* (101)-oriented alpha-cristobalite SiO₂ with 4.9 Q3 Si-OH surface sites per nm², band of the symmetric O-H stretch of hydrogen-bonded OH2 bonded to La (one mode per cell) at the reacting site before the step La-O-H* + HfCl4 → La-O-HfCl3* + HCl (earlier: LaCp3 binds at O-H and loses Cp as CpH, then H2O replaces the grafted group's Cp with OH, releasing CpH (twice)), 1.6 nm² cell: rev-vdW-DF2 (remark: not checked against measurements; other bonds also changed, which the equation doesn't show) infrared intensity (per cell, field normal to the surface) 61 km/mol